Calculations on the complex formed by hydrogen at an interstitial site and an yttrium dopant on a titanium site (H_i–Y_Ti) in anatase TiO2 (charge +1, spin 1/2, about Cs symmetry, nucleus: Ti with 6 O at 1.82 to 2.13 Å, 2.13 Å from the atom with the most spin) with r2SCAN on HSE06 geometries (remark: a lower, rearranged state exists; in a test radical the isotropic part was over 25% off the all-electron value) yield an isotropic hyperfine parameter a for ⁴⁷Ti of 4.00 MHz and an A_dip(⁴⁷Ti) (A∥ = A_iso + 2A_dip) of -0.18 MHz.